{"formula": "SiH2I2* → SiH2I* + I* step on Si-terminated Mo3Si(110) at a CO precoverage of 3.0 nm⁻²", "case": "lateral cell area: 1.35 nm²", "xc": "harmonic transition-state theory on r2SCAN+rVV10//rev-vdW-DF2", "remark": "the same calculation in rev-vdW-DF2 missed its lab check on clean surfaces' barriers", "common logarithm of the reaction probability per surface collision from the gas phase at 300 °C, layer blocking not included": 0.0}
{"formula": "Si(111), with one Br on each top Si atom", "case": "etch step (*Si)3SiBr + H2O(g) → (*Si)2SiBr(OH) + *SiH (H2O breaking the Si-Si back bond), 1.15 nm² cell", "xc": "RPBE//r2SCAN+rVV10", "remark": "not checked against measurements", "adsorption energy E_ads before reaction (negative = exothermic) [eV]": 0.03}
{"formula": "amorphous Al2O3 on amorphous In3GaZn2O8", "case": "O atom (bonded to 1 H at 1.00 Å and 2 In at 2.13 to 2.23 Å; bonded to the added H; 2.2 Å into the amorphous In3GaZn2O8 from the interface) at C on O's site with added H (charge +5; 0.7 Å into the amorphous In3GaZn2O8 from the interface) in a stack", "xc": "PBEsol ΔSCF on HSE06 geometries", "remark": "atoms' shifts narrowly missed their lab check; one small model of the interface; includes a wider rearrangement of the stack; an unsure alignment; atoms move off their sites", "EB − ⟨EB⟩ for O 1s (average taken inside the amorphous In3GaZn2O8 without the defect) [eV]": 0.89, "initial-state term of the O 1s XPS chemical shift, measured from the mean peak position within the amorphous In3GaZn2O8 layer of the model without the defect [eV]": 0.30, "final-state contribution to the O 1s core-level shift relative to the mean line inside defect-free amorphous In3GaZn2O8 [eV]": 0.59}
{"formula": "amorphous In-Ga-Zn-O (In:Ga:Zn = 5:1:3)", "case": "Zn atom (bonded to 4 O at 1.96 to 2.08 Å), undefected host, quenched structure no. 5", "xc": "DFT-r2SCAN", "remark": "such values missed their lab check; a learned potential made the glass", "⁶⁷Zn quadrupole coupling constant (C_Q) [MHz]": -8.9, "EFG asymmetry parameter η": 0.46}
{"formula": "clean AlAs(001)-c(4×4)β", "case": "reaction SiH4(g) → SiH3* + H* (dissociative adsorption) at the two atoms of one dimer (bare As and bare As), the dimer is the middle one of its block, 1.28 nm² cell", "xc": "r2SCAN+rVV10", "remark": "not checked against measurements; other bonds change too", "final-state energy referenced to the separated reactants [eV]": 0.67}
{"formula": "near-interface V_As–H defect at Al2O3 on the cation-terminated In0.5Ga0.5As(001) surface", "case": "interface 1 (cation-terminated upper (001) face of In0.5Ga0.5As under Al2O3), 2.0 Å into In0.5Ga0.5As", "xc": "DFT-r2SCAN", "remark": "one site in one model; includes a wider rearrangement of the stack; not checked against measurements", "H dissociation energy to an interstitial site 7.3 Å into In0.5Ga0.5As, EF at EV of In0.5Ga0.5As (positive if bound) [eV]": 0.71, "binding energy of H (positive for bound) referenced to the H interstitial 7.3 Å deep in In0.5Ga0.5As, EF at midgap of In0.5Ga0.5As [eV]": 0.91, "Eb (positive = bound) vs. H_i at 7.3 Å depth in In0.5Ga0.5As, EF = E_CBM of In0.5Ga0.5As [eV]": 1.10}
{"formula": "hydroxylated monoclinic HfO2(-111) slab carrying 2.3 terminal OH groups, 2.3 bridging OH groups and 2.3 H2O molecules per square nanometer of surface", "case": "Hf atom (bonded to 4 N, and to O of the surface) of intact adsorbed Hf(NMe2)4, coverage 0.76 × 10¹⁴ cm⁻²", "xc": "r2SCAN ΔSCF on r2SCAN+rVV10 geometries", "remark": "not checked against measurements; at best metastable, as a reacted form is lower; a bond of the surface opens; less sure for a transition metal in a compound", "Hf 4f7/2 binding energy shift relative to Hf bonded to 4 N in gas-phase Hf(NMe2)4 [eV]": 0.01, "Hf 4f7/2 ΔBE (initial state) relative to Hf bonded to 4 N in gaseous tetrakis(dimethylamino)hafnium [eV]": 0.95, "ΔBE_FS of Hf 4f7/2 relative to Hf bonded to 4 N in gaseous Hf(NMe2)4 [eV]": -0.94}
{"formula": "pristine (010) facet of β-phase Ga2O3", "case": "N atom (in C6H18HfN3; bonded to 2 C and Hf) of the adsorbed product of the step Hf(NMe2)4 → Hf(NMe2)3* + NMe2*, coverage 0.73 × 10¹⁴ cm⁻²", "xc": "PBEsol ΔSCF on r2SCAN+rVV10 geometries", "remark": "not checked against measurements; the surface is metastable, as it has a lower form; the product may have lower forms", "N 1s core-level shift with respect to N bound to 2 C and Hf in gas-phase Hf(NMe2)4 [eV]": 0.94}
{"formula": "sphalerite (SZn)", "case": "Cu dopant on a Zn site (CuZn)", "xc": "DD-RSH-CAM", "remark": "this method missed its lab check on levels", "emission FWHM at 300 K for electron capture in charge state 0 [eV]": 0.29}
{"formula": "gas-phase ligand exchange Al(CH3)2Cl + Al(N(CH3)2)3 → Al(N(CH3)2)(CH3)2 + Al(N(CH3)2)2Cl", "xc": "ωB97M-V//ωB97X-D3(BJ)", "remark": "not checked against measurements", "ΔrH(298 K) [kJ mol⁻¹]": -7.1, "ΔGr at 1 bar and 100 °C [kJ mol⁻¹]": -9.5, "ΔGr at 1 bar and 200 °C [kJ mol⁻¹]": -10.2, "ΔGr at 1 bar and 300 °C [kJ mol⁻¹]": -11.1, "ΔGr at 1 bar and 400 °C [kJ mol⁻¹]": -11.9}
{"formula": "amorphous Al2O3 with 7.2 F atoms/nm²", "case": "Si atom (bonded to 2 H and 2 I) of intact adsorbed SiH2I2, coverage 0.90 × 10¹⁴ cm⁻²", "xc": "HSE06 ΔSCF on r2SCAN+rVV10 geometries", "remark": "not checked against measurements; one small patch, and a learned potential made the glass; the surface is metastable, as it has a lower form", "Si 2p3/2 BE shift relative to gas-phase SiH2I2 (Si bonded to 2 H and 2 I) [eV]": 0.11}
{"formula": "4H-SiC", "sg": "P63mc", "case": "Sc on Si's site next to interstitial C, 4H polytype, charge -2, spin 1/2, on the quasi-cubic site of Si, about Cs symmetry, nucleus: Si with 4 C at 1.86 to 1.89 Å, 4.41 Å from the atom with the most spin, mean of 2 alike", "xc": "DD-PBE0 on HSE06 geometries", "N↑ − N↓ in the atom's Voronoi cell [electrons]": 0.010}
{"formula": "Si3N4 on the polar faces of Al0.25Ga0.75N", "case": "N atom (bonded to 4 Si at 1.82 to 1.99 Å; 4.8 Å from the defect's centre; 3.6 Å into the amorphous Si3N4 from the interface at the metal face (0001) of Al0.25Ga0.75N) at an N vacancy (charge +3; 1.2 Å into the amorphous Si3N4 from the interface at the metal face (0001) of Al0.25Ga0.75N) in a stack", "xc": "HSE06 ΔSCF", "remark": "atoms' shifts narrowly missed their lab check; one small model of the interface", "XPS binding-energy shift of N 1s from the same atom's defect-free value [eV]": 2.28}
{"formula": "amorphous In-Ga-Zn-O (In:Ga:Zn = 1:3:2)", "case": "O atom (bonded to 1 In, 1 Ga and 2 Zn; 3.85 Å from the defect) at interstitial H (charge -1; as a hydroxyl; nearest metals Ga at 2.3 Å, Zn at 2.5 Å, Zn at 3.0 Å, In at 3.2 Å and Zn at 3.4 Å)", "xc": "HSE06 on r2SCAN geometries", "remark": "such values missed their lab check; a learned potential made the glass; metals trap two of the electrons, and in HSE06 such forms are almost never as stable as charge +1", "¹⁷O quadrupole coupling C_Q (eQV_zz/h) [MHz]": 3.99}
{"formula": "cubic InP", "sg": "F-43m", "case": "complex of a C dopant on a P site and a Cd dopant on an In site (CP–CdIn), charge -1, spin 1/2, about C3v symmetry, nucleus: Cd with 3 P at 2.56 Å and 1 C at 2.67 Å, part of the defect, 2.67 Å from the atom with the most spin", "xc": "PBEsol on HSE06 geometries", "N↑ − N↓ in the atom's Voronoi cell [electrons]": 0.049}
{"formula": "amorphous ternary oxide containing indium and gallium in a mole ratio of 1 to 5", "case": "Ga atom (bonded to 5 O; 2.79 Å from the defect) at interstitial H (charge -1; as a hydroxyl; nearest metals Ga at 2.3 Å, Ga at 2.8 Å, Ga at 2.8 Å, Ga at 2.8 Å and Ga at 3.2 Å)", "xc": "DFT-r2SCAN", "remark": "not checked against measurements; a learned potential made the glass; the structure isn't a minimum in HSE06; metals trap two of the electrons, and in HSE06 such forms are almost never as stable as charge +1; without the cell's charged background, about 0.2 eV higher per unit of positive charge; with the core hole its sign may differ", "ΔEB(Ga 1s, initial state) with respect to the pristine-film Ga average [eV]": -0.20, "Ga 1s BE shift (initial state only, same atom, defective minus pristine) [eV]": -0.15}